First-principles data

With r2SCAN+SOC, we obtain for Pb4Pt (101) (P4/nbm) (8.9 Å thin film) a density of states within about 0.2 eV of the Fermi level of 0.485 states/eV per atom.
Calculations on rock-salt MgSe (Fm-3m) with HSE06 yield a computed band gap of 2.61 eV. When MgSe (zinc blende, F-43m) is measured, the band gap is 4.05 eV (300 K).
With PBE, we obtain for the (100) surface of SrCu2Sb2 (P4/nmm) (4.6 Å film) a density of states within about 0.2 eV of the Fermi level of 0.445 states/eV per atom.
Calculations on AgClCu2S3Te (Cm) with PBE yield a density of 4.628 g/cm³, a mean distance to the nearest neighbour of 2.363 Å, a lattice constant a of 8.192 Å, a lattice constant b of 7.764 Å, a lattice constant c of 5.657 Å and a β of the conventional cell of 99.76 °.
Calculations on the neutral Au vacancy in AuRbSe (Cmcm) (24-atom supercell at +1.5% equibiaxial strain parallel to (001), pure elements as reservoirs) with PBEsol yield a formation energy of 1.05 eV.
With PBE, we obtain for α-O3W (100) (P4/ncc) (10.5 Å thin film) an electron affinity of 7.21 eV. Experimentally, O3W (P21/c) has an electron affinity of 6.4 eV.
With MACE-MPA-0 (machine-learned potential), we obtain for Sn2Ge3CSi4 (Cm) a transverse speed of sound in a polycrystal of 2.518 km/s and an elastic Debye temperature of 302.7 K.
With r2SCAN, we obtain for AlB5O (C2/m) a mean distance from B to its nearest neighbour of 1.653 Å and a mean distance from Al to its nearest neighbour of 1.744 Å.